Computed values

r²SCAN gives a (110) film of TaMn (about 13 Å thick, with Fe for the outermost Mn) a density of states within about 0.2 eV of the Fermi energy of 0.471 states/eV per atom. GGA-PBEsol predicts that the Ir3Rh (0001) surface in P63/mmc (thickness t = 6.6 Å) has a density of states within about 0.2 eV of the Fermi energy of 1.699 states/eV per atom. GGA-PBEsol predicts that the (110) surface of Ta5Pt in C2/m (9.5 Å film) has a density of states within about 0.2 eV of the Fermi energy of 0.785 states/eV per atom. r2SCAN+D3(BJ)-ATM gives the ScPdAu4 (010) surface in C2/m (thickness t = 17.3 Å) a density of states within about 0.2 eV of the Fermi energy of 0.404 states/eV per atom. GGA-PBEsol gives the MgZr2 (10-11) surface in C2/m (thickness t = 10.9 Å) a density of states within about 0.2 eV of the Fermi energy of 0.975 states/eV per atom. optB88-vdW predicts that Ag5Al2 in R-3m has a density of states within about 0.2 eV of the Fermi energy of 0.278 states/eV per atom. HSE03 predicts that the NbMo5 (010) surface in C2/m (thickness t = 6.7 Å) (remark: doubtful) has a density of states within about 0.2 eV of the Fermi energy of 0.764 states/eV per atom. vdW-DF predicts that the TaFeRhZn (110) surface in F-43m (thickness t = 10.6 Å) has a density of states within about 0.2 eV of the Fermi energy of 0.621 states/eV per atom, a spin polarization P close to the Fermi level of -37.43 % and a maximum site-projected spin moment of 2.146 μB. HSE predicts that the Rh5Sn (010) surface in Cmmm (thickness t = 17.4 Å) has a density of states within about 0.2 eV of the Fermi energy of 0.770 states/eV per atom. GGA-PBEsol gives HfTi4C5 in C2/m a density of states within about 0.2 eV of the Fermi energy of 0.150 states/eV per atom. r²SCAN gives the Zr4AgZn (110) surface in P4/mmm (thickness t = 6.9 Å) a density of states within about 0.2 eV of the Fermi energy of 1.215 states/eV per atom. v2-sregTM gives the SrRhCoSi2 (100) surface in I-4m2 (thickness t = 8.0 Å) a density of states within about 0.2 eV of the Fermi energy of 0.530 states/eV per atom. r²SCAN predicts that the TaCo8 (110) surface in I4/mmm (thickness t = 10.6 Å) has a density of states within about 0.2 eV of the Fermi energy of 0.675 states/eV per atom, a spin polarization P close to the Fermi level of -39.15 % and a maximum site-projected spin moment of 1.831 μB. WC predicts that the Sc5Co (100) surface in C2/m (thickness t = 20.3 Å) has a density of states within about 0.2 eV of the Fermi energy of 1.415 states/eV per atom. HSE gives the WCuAl (0001) surface in P3112 (thickness t = 10.6 Å) a density of states within about 0.2 eV of the Fermi energy of 0.467 states/eV per atom. r²SCAN gives the Pd4Te (110) surface in P-421c (thickness t = 15.2 Å) a density of states within about 0.2 eV of the Fermi energy of 0.728 states/eV per atom.